We ran r2SCAN+rVV10 on C12H14Cl2N2Sn in No. 14 and found that its B/G is 1.84, its vl is 4.03 km s⁻¹, its speed of sound (transverse waves) is 2.26 km s⁻¹, its average acoustic velocity is 2.52 km s⁻¹, its Debye temperature is 339 K and its κL,min is 0.97 W/m·K.